Calculated properties

According to GFN1-xTB (tight binding), Ge6SiSn in #82 (+2% biaxial strain in the (001) plane) has an average volume per atom of 25.2 Å^3/atom.

At the r2SCAN+D3(BJ)-ATM level, CdMg2O4Zn in #8 shows an average volume per atom of 12.7 Å^3/atom.

According to PBEsol, Pb2Zn5S5Te2 in R3m has an average volume per atom of 25.3 Å^3/atom.

According to HSE06, PdScSnZn in #216 has an average volume per atom of 17.9 Å^3/atom.